We ran r²SCAN on a neutral W vacancy in orthorhombic Gd2W3O12 (gadolinium tungstate) (space group Pbcn, #60) and found that its change in total supercell magnetisation on introducing a vacancy is 0.00 μ_B.
When a (010)-oriented surface of orthorhombic LaGe (lanthanum monogermanide) (space group Pnma, #62) is calculated with r2SCAN+rVV10, the surface energy σ is 0.97 J m-2.
When rhombohedral BaSn2P2 (space group R-3m, #166) is calculated with r2SCAN+rVV10, the volume is 27.4 A^3/atom.
When a (110)-oriented surface of monoclinic Ga3V(NO2)4(NO3)16 (space group C2, #5) is calculated with r2SCAN+rVV10 (remark: perhaps lowered by a distortion), the surface energy σ is 0.20 J m-2.